Calculated properties

- GaInNAs (Pmn21), -3% biaxial strain in the (001) plane: HSE06 hybrid DFT density of states within about 0.2 eV of the Fermi energy 0.012 states/eV per atom, strain energy per atom 15.08 meV atom⁻¹, average in-plane normal stress (+ tensile, − compressive) -4.449 GPa
- orthorhombic Ti2Zn3Ga intermetallic (Pmm2), at the lattice parameters of Zr2Zn3Ga: BLYP density of states within about 0.2 eV of the Fermi energy 0.818 states/eV per atom